Computed values

MoO2Br adsorbed on silicon-terminated Mo3Si(110) after deposition of 17.7 at./nm² of silicon, surface cell area 1.35 nm²; rev-vdW-DF2 (remark: the surface itself rearranges; the search may have missed a lower arrangement of the layer); minimum bond length from adsorbed-species molybdenum to surface silicon: 2.43 Å; minimum bond length from adsorbed-species oxygen to surface silicon: 1.64 Å; Mo-Br bond length of the adsorbed species: 2.51 Å; maximum Mo-O bond length within the adsorbate: 2.36 Å